Calculated properties

We ran DFT-PBEsol on cristobalite-type boron orthophosphate (I-4) and found that its unit cell dimension a is 4.385 Å, its c lattice constant is 6.674 Å, its ρ_calc is 2.738 g/cm^3, its mean NN distance is 1.478 Å and its average distance from O to its 2 nearest neighbors is 1.502 Å. When it is measured, a = 4.342, c = 6.645 Å (tetragonal) and the density is 2.804 g/cm³ (tetragonal, X-ray density, grown by chemical transport).